Computed values

oxygen-vacancy–nitrogen complex near the interface of m-HfO2(001) grown on a-SiO2, within monoclinic HfO2, 0.8 Å away from interface no. 2
functional: HISS
remark: one site in one model; the passivant doesn't stay bonded at the defect; the same calculation in HSE06 missed its lab check
ε(+4/+3) − E_VBM (monoclinic HfO2): 1.24 eV

surface reaction SiH3Cl* → SiH2Cl* + H* over CoSi(100) (Co/Si termination) at an iPr-amd coverage of 1.3 per nm², 1.56 nm² cell, iPr-amd: N,N'-diisopropylacetamidinate
functional: r2SCAN+rVV10//rev-vdW-DF2
remark: the same calculation in rev-vdW-DF2 missed its lab check on clean surfaces' barriers; it may split as it lands; the slab's lower magnetic state isn't used
barrier height from the adsorbed reactant to the transition state: 0.33 eV

amorphous In-Ga-Zn oxide (In:Ga:Zn = 1:3:6), O atom (bonded to 1 Ga and 2 Zn; 3.31 Å from the defect) at an O vacancy (charge +2; the missing O was bonded to 1 Ga and 3 Zn; nearest metals Zn at 2.0 Å, Zn at 2.0 Å, Ga at 2.2 Å, Zn at 2.8 Å and Ga at 3.0 Å)
functional: LAK on r2SCAN geometries
remark: such values missed their lab check; a learned potential made the glass; includes a lasting rearrangement of the glass; the sign means little, as η is near 1
C_Q(¹⁷O): -4.28 MHz

monoclinic ZrO2(-111) hydroxylated to 4.5 bridged OH groups/nm², Hf atom (in Cl2Hf; bonded to 2 Cl, and to 4 O of the surface) of the adsorbed product of the step O-H* + O-HfCl3* → (O)2HfCl2* + HCl (earlier: HfCl4 binds at O-H and loses Cl as HCl), adsorbed at a surface density of 0.75 × 10¹⁴ per cm²
functional: r2SCAN on r2SCAN+rVV10 geometries
remark: the product may have lower forms
Bader atomic charge q(Hf) in the electronic ground state: 2.51 e
atoms-in-molecules (AIM) charge on Hf with the core vacancy present and its charge counted: 2.60 e
extra electrons in the adsorbate's Bader volumes with the core hole relative to the ground state (overestimate of charge transfer): 0.58

loss of one Br atom from adsorbed MoBr4 to the Mo(110) surface, leaving MoBr3* and Br*, at a CH3 precoverage of 7.1 per nm², surface cell area 1.12 nm²
functional: harmonic transition-state theory on r2SCAN+rVV10//rev-vdW-DF2
remark: the same calculation in rev-vdW-DF2 missed its lab check on clean surfaces' barriers; may be too fast, as any rise to the separated fragments isn't counted
log10 k_fwd (s⁻¹) at 200 °C: 8.6
log10 k_fwd (s⁻¹) at 300 °C: 9.3
log10 k_fwd (s⁻¹) at 400 °C: 9.9
log10 of the unblocked reaction probability per gas-surface encounter at 300 °C (no blocking by the layer): 0.0

the gas-phase dissociation SbMe2(NiPr2)⁻ → SbMe(NiPr2) + CH3⁻
functional: ωB97M-V//ωB97X-D3(BJ)
remark: not checked against measurements; the ion is at best metastable
dissociation energy (T = 0 K): 1.80 eV

cubic In2O3, vacancy–Mg defect pair (Va_In–Mg_In), In sites with 6 O ligands, mean bond length 2.18 Å, and 6 O ligands, mean bond length 2.19 Å, net spin moment 2 μB when the charge is 0 and 1 μB when it is -1
functional: HISS
mass-weighted displacement ΔQ between charge states 0 and -1: 4.63 amu^½ Å
maximum atomic displacement between charge states 0 and -1: 0.65 angstrom

Rh [No. 225], Sb solute substituting for Rh at the edge dislocation with Burgers vector 1/2⟨110⟩, b = 1/2⟨110⟩, line direction ⟨112⟩, slip plane (111), defect spacing of 9.3 Å along the line
functional: r2SCAN on PBEsol geometries
remark: this method missed its lab check in other metals
Eb to the dislocation, positive if attractive: 0.65 eV

α-Al2O3 [R-3c], Mg on Al's site next to N on O's site, charge +3, spin 1/2, about C1 symmetry, nucleus: O with 1 N at 1.34 Å and 2 Al at 1.90 to 2.10 Å, 1.34 Å from the atom with the most spin
functional: HSE06
isotropic ¹⁷O HFCC: -16.7 MHz
electron–nuclear dipolar coupling constant T for ¹⁷O (A∥ = A_iso + 2T): -30.4 MHz
¹⁷O quadrupolar coupling constant CQ: -12.5 MHz
η_EFG: 0.53
net spin within the atom's Voronoi cell: 0.160 electrons
Ns↑ − Ns↓ in the atom's PAW sphere: 0.003 electrons

free-standing rock-salt (Fm-3m) GaN(110) slab with 10 cation layers, cell: 2×2, cell area: 50 Å², H2O uptake: 5 per face per cell
functional: r2SCAN on r2SCAN+rVV10 geometries
remark: the same calculation in r2SCAN+rVV10 missed its lab check; the bare film is only metastable
binding energy per adsorbed H2O relative to the pristine film (negative for favorable binding): -2.845 eV

GaN with dual cation substitution by Li (16.7%) and Ta (16.7%) in the layered-hexagonal (h-BN-type) phase, layers held planar, zero external stress, random alloy modelled by one Ga32Li8Ta8N48 SQS
functional: HSE06 on r2SCAN+rVV10 geometries
remark: not checked against measurements
ΔEv relative to wurtzite (anion alignment): 0.00 eV
CBM relative to wurtzite CBM (aligned at the anions): -0.36 eV

Ni3Si [No. 221], interstitial Ta atom (Ta_i)
functional: r2SCAN
remark: not checked against measurements; a lower, disordered structure isn't counted; it pushes an atom of Ni off its site
heat of solution of Ta from bulk tantalum: 4.11 eV

O vacancy with added H and F near the interface of Si4O5N2 on Si(001), 0.3 Å from interface 1 on the amorphous Si4O5N2 side
functional: HSE06
remark: one site in one model; its depth differs with its charge; not checked against measurements
energy to remove the bound H and F as free atoms at constant charge 0: 7.71 eV
binding energy (positive if bound) relative to a free H atom and a free F atom (Fermi level at the VBM of Si): 7.71 eV
binding energy (positive if bound) relative to a free H atom and a free F atom (Fermi level at mid-gap of Si): 7.71 eV
binding energy (positive if bound) relative to a free H atom and a free F atom (Fermi level at the CBM of Si): 7.71 eV

bare Ru(0001), C atom (bonded to H, 2 C and Hf, and to Ru of the surface) of intact adsorbed Hf(MeCp)2Me(OMe), coverage 0.63 per nm²
functional: RPBE ΔSCF on r2SCAN+rVV10 geometries
remark: not checked against measurements; partly dissociated, with a bond stretched by over 18%; at best metastable, as a reacted form is lower
core-level C 1s binding-energy shift (relative to C bonded to H, 2 C and Hf in gaseous Hf(MeCp)2Me(OMe), a mean over 4 such atoms, after adding the adsorbate-free surface's work function): -0.30 eV

AlN(10-10) (bare), band of the rock of CH3 bonded to N (mixed with the antisymmetric N-C stretch of CH3 bonded to N; the lower in wavenumber of 2 such; 12 modes per cell) at the reacting site after the step Hf(NMe2)4 → Hf(NMe2)3* + NMe2*, cell area 0.9 nm²
functional: r2SCAN+rVV10
remark: the product may have lower forms
intensity-weighted ⟨ν̃_harm⟩: 1119 cm⁻¹
vibrational wavenumber in the harmonic approximation with hydrogen exchanged for deuterium: 955 cm⁻¹

Pb2ZrTiO6 [No. 160], Ti-site Co (Co_Ti)
functional: DD-RSH-CAM
remark: less sure for a partly filled d or f shell; this method missed its lab check
(3+/-) level relative to the valence band maximum: 0.56 eV
(3+/-) level's depth below the conduction band minimum: 3.86 eV
(-/2-) level relative to the valence band maximum: 1.55 eV
(-/2-) level's depth below the conduction band minimum: 2.86 eV

rutile SnO2, interstitial Mg atom (Mg_i), charge state +2
functional: PBEsol (partly with r2SCAN force constants) + T-matrix
remark: not checked against measurements; the defect's scattering is probably a little low; a charged defect's resonance can depend on the cell's size
ν_res, lowest resonant scattering frequency of phonons, sharp or broad, from phase shifts: 2.8 THz

Co(CO)(NO)* → Co(NO)* + CO* on O-precovered (11.0 nm⁻²) Al/Co-terminated CoAl(110), surface cell area 0.91 nm²
functional: RPBE//rev-vdW-DF2
remark: may include the slab's own magnetism; the surface itself rearranges; the layer rearranges into a higher form than its reference, and a lower one may exist; the program warned about an electronic state
reverse Ea relative to isolated adsorbed products: 1.22 eV

HfZrO4 [No. 7], zirconium–oxygen divacancy (Va_Zr–Va_O), O site, 1 Hf + 2 Zr neighbours at a mean 2.11 Å, net moment 0 μB at charge 0 and 1 μB at charge -1
functional: DD-r2SCAN
remark: one charge is never the lowest (negative U); from an extrapolated curve; such values missed their lab check
Franck–Condon shift dFC in charge state 0, from the geometry of charge state -1: 3.39 eV
Huang–Rhys S of the final charge state 0 after a vertical transition at the geometry of charge state -1: 44

rutile GeO2 (P42/mnm) with Sb on 4.17% of the Ge sites (1.5×10²¹ cm⁻³), periodic array of neutral dopants, at the undoped r2SCAN lattice, no spin-orbit coupling
functional: LAK on r2SCAN geometries
remark: the same calculation in HSE06 missed its lab check; the Fermi level is uncertain
Fermi level position above the VBM: 4.069 eV
energy upshift ΔE of the fundamental absorption edge: 1.438 eV

gas-phase PH3 activation by PtCl2(CO)2 through oxidative addition to yield PtH(PH2)Cl2(CO)2
functional: r2SCAN-D4//ωB97X-D3(BJ)
remark: the same calculation in ωB97M-V missed its lab check on transition metals' reaction enthalpies
enthalpy of reaction at 298 K: 84.4 kJ/mol

α-cristobalite SiO2(101) with 4.9 OCH3 per nm², etch step (*O)3Si(OCH3) + HF(g) + NH3(g) → (*O)2SiF(OCH3) + *OH + NH3(g) (HF breaking the Si-O back bond, with NH3 as the proton's relay), 1.63 nm² cell
functional: RPBE//r2SCAN+rVV10
remark: r2SCAN+rVV10 missed its lab check on barriers; a better way to the gas may need less
largest forward energy span between any two states of the reaction profile, including desorption: 1.55 eV

the product complex of the gas-phase ligand exchange Cu(acac)2 + Si2H6 → CuH(acac) + CH3C(O)CHC(CH3)OSiH2SiH3, doublet; acac: acetylacetonate
functional: ωB97X-D3(BJ)
ΔS(298 K, 1 bar) relative to separated reactants: -170.0 J/(mol K)
d(Cu–Si) of the additional bond between the reactants: 3.06 angstrom
Mayer bond order of the extra copper–silicon bond connecting the two reactant fragments: 0.15
d(Cu–H) of the additional bond between the reactants: 1.91 angstrom
Mayer bond order of the extra copper–hydrogen bond connecting the two reactant fragments: 0.18
net charge of the first reactant fragment from Hirshfeld population analysis: 0.14 e

bare Ir(111), Ir atom (bonded to 5 C, and to 3 Ir of the surface) of intact adsorbed (1,5-cyclooctadiene)(ethylcyclopentadienyl)iridium, coverage 0.63 per nm²
functional: r2SCAN+rVV10
remark: partly dissociated, with a bond stretched by over 18%
smallest bonded Ir–C distance: 2.10 angstrom
largest bonded Ir–C distance: 2.39 angstrom
shortest bond length Ir-Ir (to the surface): 2.63 Å
longest bond length Ir-Ir (to the surface): 2.89 Å
height above the topmost non-hydrogen atom of the adsorbate-free surface: 2.3 angstrom